At the PBEsol level, Ca$_4$MgTeS$_4$ (Immm) shows an incompressibility of 57 GPa.
According to PBEsol, Ni$_5$In$_3$Sn$_2$ (Cmcm) has an incompressibility of 132 GPa.